Calculated properties

At the r2SCAN+rVV10 level, Br replacing Se (Br$_{\mathrm{Se}}$) in rock-salt PbSe [Fm-3m, #225] shows a Bader charge of the Br atom (defect charge +1) of -0.66 e.
At the r2SCAN+rVV10 level, Br on Sb's site in AlSb [F-43m] shows a Bader charge of the Br atom (defect charge +2) of -0.85 e and a Bader charge of the Br atom (defect charge 0) of -0.91 e.